Compound & Space group & Theory & Result \\
\hline
Cs₂RbRhF₆ & Fm3̄m & DFT (r2SCAN) & shear modulus of elasticity 16 GPa; Young's modulus of elasticity 41 GPa \\
Y₂Mg₃ZrSi₄ & Amm2 & DFT (r2SCAN) & volume 20.1 Å³/atom \\
Sr₃Co₂Rh₄Si₆ & I4̄m2 & DFT (r2SCAN) & crystallographic density D_x 6.08 g/cm3; E_hull (compound itself excluded from the hull) 19 meV atom⁻¹; cohesive energy (E_coh) 5.10 eV atom⁻¹; total DOS at the Fermi energy 0.30 per eV per atom \\
Ba₃Ir(CN)₃ & P6̄ & DFT (r2SCAN) & crystallographic density D_x 5.15 g/cm3; E_hull (compound itself excluded from the hull) 199 meV atom⁻¹; cohesive energy (E_coh) 5.63 eV atom⁻¹; total DOS at the Fermi energy 0.33 per eV per atom \\
HgTh₂N₂S₂ & C2/m & r²SCAN+rVV10 & shear modulus of elasticity 41.8 GPa; Young's modulus of elasticity 107 GPa \\
Ag₂SnTe₂ & P6₃/mmc & r²SCAN+rVV10 & magnetic moment per atom 0.00 μB per atom \\
KAu₃S₂ & P3̄m1 & r²SCAN+rVV10 & magnetic moment per atom 0.00 μB per atom \\
Sb₂Se₂S & Pnma & r²SCAN+rVV10 & formation enthalpy -0.30 eV atom⁻¹ \\